Simulation summary

## bare a-InGaZnO4, surface Zn atom (bonded to 3 O, and to N of the adsorbate; 1.6 Å below the adsorbate-free surface's top heavy atom) beside reacted Ti(NMe2)4 (split into C6H18N3Ti (on O and Zn) and C2H6N (on Ga)), adsorbed at a surface density of 0.86 × 10¹⁴ per cm²
PBEsol ΔSCF on r2SCAN+rVV10 geometries results
remark: its lab check passed, but had no case like this; one small patch, and a learned potential made the glass; its calibration, in a metal, may not carry over; other products may be lower
BE(Zn 2p3/2) relative to E_vac of the surface prior to adsorption (single-line experimental calibration): 1026.95 eV